Compound  Space group  System  Functional  Result
Al3CuNi2  No. 11  V_Cu^{0}, cell size N_atoms = 24  TM  density of states within about 0.4 eV of the Fermi level 0.324 states/eV per atom
In2PdRh3Y2  No. 156  Pd_Y^{0} (next to 6 In, 1 Pd and 7 Rh), cell size N_atoms = 32  HSE06  density of states within about 0.4 eV of the Fermi level 0.434 states/eV per atom
Zn4AgLi3Pd4Ba4  No. 160  -  r²SCAN  density of states within about 0.4 eV of the Fermi level 0.496 states/eV per atom; energy of mixing from BaPdAgZn and BaPdLiZn in the R3m structure -4.751 meV/atom
Mg11AuZn2Ga2  P1  far pair  PBEsol  density of states within about 0.4 eV of the Fermi level 0.375 states/eV per atom
Co2Sc2Si  No. 2  V_Co^{0}, cell size N_atoms = 30  HISS  density of states within about 0.4 eV of the Fermi level 0.512 states/eV per atom
SrBa3  No. 187  -  WC  density of states within about 0.4 eV of the Fermi level 1.467 states/eV per atom
Hf5Sn3  P63/mcm  neutral B interstitial, 32-atom cell  r²SCAN+rVV10  density of states within about 0.4 eV of the Fermi level 0.516 states/eV per atom
Nb3Ru4Ga  R-3m  neutral Nb-on-Ga antisite, 32-atom cell  r²SCAN  density of states within about 0.4 eV of the Fermi level 0.767 states/eV per atom